DFT results

erbium oxysulfide (Er$_{2}$O$_{2}$S) [No. 164] by r2SCAN -> formation enthalpy -3.58 eV per atom
CePdI$_{6}$ [No. 162] by r²SCAN+rVV10 -> formation enthalpy -0.85 eV per atom
Zr2Ta2Rh [I4/mmm] by r2SCAN -> formation enthalpy -0.33 eV per atom
Ti$_{2}$MnFe [No. 225] by r2SCAN -> formation enthalpy -0.15 eV per atom
Er$_{3}$Cu$_{4}$Sn$_{4}$ [No. 71] by r2SCAN -> formation enthalpy -0.54 eV per atom
V4SbSe8 [I-4m2] by r2SCAN -> formation enthalpy -0.80 eV per atom
V$_{2}$CS [No. 166] by r2SCAN -> formation enthalpy -0.79 eV per atom
Ti6Fe5Pt [Cmmm] by r2SCAN -> formation enthalpy -0.36 eV per atom
CaAgCuF$_{6}$ [No. 2] by r²SCAN+U -> formation enthalpy -2.42 eV per atom
CoMn$_{2}$(PO$_{4}$)$_{3}$ [No. 2] by r²SCAN+U -> formation enthalpy -2.18 eV per atom
K3Li2PbF9 [P-3m1] by r2SCAN -> formation enthalpy -2.78 eV per atom
SrAlF5 [I4/m] by r2SCAN -> formation enthalpy -4.05 eV per atom
Ba$_{2}$ZnTcO$_{6}$ [No. 225] by r2SCAN -> formation enthalpy -2.30 eV per atom
skutterudite Co$_{2}$Ge$_{3}$Te$_{3}$ [No. 148] by r2SCAN -> formation enthalpy -0.15 eV per atom
Ca$_{8}$Rh$_{2}$Zn [No. 8] by r2SCAN -> formation enthalpy -0.21 eV per atom
NaTl2MnBr5 [Cmc21] by r²SCAN+U+rVV10 -> formation enthalpy -1.20 eV per atom
Ba$_{2}$AlAmO$_{5}$ [No. 4] by r2SCAN -> formation enthalpy -3.13 eV per atom
Hg3UBr6 [Pnnm] by r²SCAN+rVV10 -> formation enthalpy -0.94 eV per atom
Mg2Co5CuB2 [Pbam] by r2SCAN -> formation enthalpy -0.04 eV per atom
Mn2VAl [Fm-3m] by r2SCAN -> formation enthalpy -0.36 eV per atom
Ti$_{2}$WRh$_{9}$ [No. 123] by r2SCAN -> formation enthalpy -0.56 eV per atom
MgZrCu [No. 189] by r2SCAN -> formation enthalpy -0.05 eV per atom
TlCeAuSe$_{3}$ [No. 63] by r²SCAN+rVV10 -> formation enthalpy -1.08 eV per atom
Na$_{3}$AuIn$_{3}$O$_{8}$ [No. 12] by r2SCAN -> formation enthalpy -1.49 eV per atom
BaSr$_{2}$Al [No. 123] by r2SCAN -> formation enthalpy -0.06 eV per atom
Cs$_{2}$KDyCl$_{6}$ [No. 225] by r²SCAN+rVV10 -> formation enthalpy -2.54 eV per atom
TlBa$_{3}$Br$_{7}$ [No. 63] by r²SCAN+rVV10 -> formation enthalpy -2.18 eV per atom
BaLaAu [Cmcm] by r2SCAN -> formation enthalpy -0.50 eV per atom
Y$_{4}$AgInO [No. 63] by r2SCAN -> formation enthalpy -1.14 eV per atom
TlCdPuBr6 [P-31c] by r²SCAN+U -> formation enthalpy -1.45 eV per atom
Nb$_{2}$Te$_{2}$S [No. 11] by r2SCAN -> formation enthalpy -0.78 eV per atom
CsTl2AgI4 [Cmcm] by r²SCAN+rVV10 -> formation enthalpy -0.86 eV per atom